Calculated properties

Calculations on a 3-atom Ti cluster on Si(111), with one CH3 on each top Si atom (lowest form found, unreacted with the surface) with rev-vdW-DF2 (remark: the same calculation in r2SCAN+rVV10 missed its lab check; an atom lies within the surface; includes the cost of raising sunken adatoms to the surface; rests on an intact structure that is metastable against reacting with the surface) yield an average adatom–adatom binding energy per atom of the cluster, isolated-adatom reference (positive = attractive) of -0.22 eV.